Q: What does r2SCAN+rVV10 give for the (010) SrPS4 surface (No. 2) (12.7 Å thick film)?
A: The calculated electronic band gap is 2.56 eV.